Calculated properties

4H-gallium selenide, sheet, 3 layers
functional: r²SCAN+D3(BJ)
mh* (harmonic average over directions): 4.299 mₑ

ScGaO3 (C2/m, no. 12)
functional: DFT (PBEsol)
remark: doubtful
mh* (harmonic average over directions): 1.432 mₑ

In2Al5AsSb4P2 (Cm, no. 8)
functional: DFT (LDA)
mh* (harmonic average over directions): 0.266 mₑ

zirconium tetrachloride (P2/c, no. 13)
functional: DFT (r2SCAN)
remark: doubtful
mh* (harmonic average over directions): 1.815 mₑ

Sc2AlN3 (C2/c, no. 15)
functional: DFT (PBEsol)
mh* (harmonic average over directions): 0.403 mₑ
Hill-averaged shear modulus GH: 161.1 GPa
isotropic Young's modulus in the Voigt–Reuss–Hill (VRH) scheme: 388.8 GPa
Voigt-Reuss-Hill Poisson ratio ν_VRH: 0.207
aggregate compressional wave velocity VP: 10.12 km s⁻¹

LiCu2VS4 (P-42m)
functional: BLYP
mh* (harmonic average over directions): 0.926 mₑ

SnGeBi4Te8 (C2/m), sheet, 1 layer
functional: PW91
mh* (harmonic average over directions): 0.605 mₑ

WMoSe3Te (Pmn21)
functional: PBE+D3(BJ)
mh* (harmonic average over directions): 1.089 mₑ

GeS2 (P42/nmc)
functional: PBEsol+D3
mh* (harmonic average over directions): 1.163 mₑ

Ga2TeSe (P6_3mc, no. 186)
functional: revTPSS
mh* (harmonic average over directions): 0.272 mₑ

KLaSiCO6 (Pmn2_1, no. 31)
functional: DFT (PBEsol)
mh* (harmonic average over directions): 1.843 mₑ

Al3AsP2 (Cmc2_1, no. 36)
functional: r²SCAN+D3(BJ)-ATM
mh* (harmonic average over directions): 0.422 mₑ
Hill-averaged shear modulus GH: 47.99 GPa
isotropic Young's modulus in the Voigt–Reuss–Hill (VRH) scheme: 121.7 GPa
maximum zone-centre phonon frequency ω_max of the modelled cell: 442.8 1/cm
mixing energy relative to AlP and AlAs in the P63mc structure: 2.037 meV atom⁻¹

SrCa2AsBr3 (P4/mmm, no. 123)
functional: DFT (r2SCAN)
mh* (harmonic average over directions): 0.379 mₑ
Hill-averaged shear modulus GH: 23.48 GPa
isotropic Young's modulus in the Voigt–Reuss–Hill (VRH) scheme: 57.81 GPa
mixing energy relative to Ca3AsBr3 and Sr3AsBr3 in the Pm-3m structure: 18.27 meV atom⁻¹
Voigt-Reuss-Hill Poisson ratio ν_VRH: 0.231
aggregate compressional wave velocity VP: 4.308 km s⁻¹

SnPt2S2Se4 (C2, no. 5), sheet, 2 layers
functional: DFT (PBEsol)
mh* (harmonic average over directions): 1.118 mₑ

InB3N4 (P-43m, no. 215)
functional: DFT (PBE)
mh* (harmonic average over directions): 1.012 mₑ

Ag4AlIn3Te8 (C2, no. 5)
functional: RPBE
mh* (harmonic average over directions): 0.142 mₑ

ZrSnGe4Si2O16 (Cm)
functional: DFT (PBEsol)
mh* (harmonic average over directions): 1.455 mₑ
mixing energy relative to SnGe2SiO8 and ZrGe2SiO8 in the Pm structure: 4.931 meV atom⁻¹

Al3InAs4 (P-43m, no. 215)
functional: r²SCAN+D3(BJ)-ATM
mh* (harmonic average over directions): 0.254 mₑ

ScIn2Al3N6 (Cm)
functional: DFT (PBE)
remark: doubtful
mh* (harmonic average over directions): 1.202 mₑ

YScAl2O6 (R3, no. 146)
functional: DFT (LDA)
remark: doubtful
mh* (harmonic average over directions): 1.802 mₑ

MgZnSi2O6 (R3, no. 146)
functional: DFT (PBE)
remark: doubtful
mh* (harmonic average over directions): 2.401 mₑ

ScSb3Se2Te4 (Pm), sheet, 1 layer
functional: PBE+D3(BJ)
mh* (harmonic average over directions): 0.713 mₑ

CsRb5O6 (Imm2, no. 44)
functional: DFT (PBEsol)
mh* (harmonic average over directions): 2.334 mₑ
Hill-averaged shear modulus GH: 9.99 GPa
isotropic Young's modulus in the Voigt–Reuss–Hill (VRH) scheme: 26.79 GPa
maximum zone-centre phonon frequency ω_max of the modelled cell: 843.7 1/cm
mixing energy relative to CsO and RbO in the Immm structure: 3.924 meV atom⁻¹
Voigt-Reuss-Hill Poisson ratio ν_VRH: 0.341

MgCd4Se5 (Cm, no. 8)
functional: DFT (PBE)
mh* (harmonic average over directions): 0.228 mₑ

Al2GaPAs2 (P1, no. 1)
functional: PBE+D3
mh* (harmonic average over directions): 0.233 mₑ

Mg3CdZn2S6 (C2, no. 5)
functional: DFT (PBEsol)
mh* (harmonic average over directions): 0.582 mₑ
Hill-averaged shear modulus GH: 21.76 GPa
isotropic Young's modulus in the Voigt–Reuss–Hill (VRH) scheme: 58.72 GPa
maximum zone-centre phonon frequency ω_max of the modelled cell: 381.2 1/cm
mixing energy relative to Cd2ZnS3 and Mg2ZnS3 in the I-4m2 structure: -0.651 meV atom⁻¹
Voigt-Reuss-Hill Poisson ratio ν_VRH: 0.349

Ba2SrCl6 (P-62m)
functional: rSCAN
mh* (harmonic average over directions): 1.214 mₑ

Ti2PtNiGe2 (R3m)
functional: DFT (PBEsol)
mh* (harmonic average over directions): 1.027 mₑ
Hill-averaged shear modulus GH: 73.41 GPa
isotropic Young's modulus in the Voigt–Reuss–Hill (VRH) scheme: 191.5 GPa
C11: 264.7 GPa
C12: 116.0 GPa

Mg4Cd3O7 (C2/m)
functional: DFT (PBE)
mh* (harmonic average over directions): 1.256 mₑ

Sb4Se5S (Pmn2_1, no. 31)
functional: r²SCAN+D3(BJ)
mh* (harmonic average over directions): 0.867 mₑ

MgCdHgTe3 (Imm2, no. 44)
functional: LDA+U
mh* (harmonic average over directions): 0.150 mₑ

ZnSn3O4 (I4mm, no. 107), sheet, 3 layers
functional: PBE+D3(BJ)+U
mh* (harmonic average over directions): 1.012 mₑ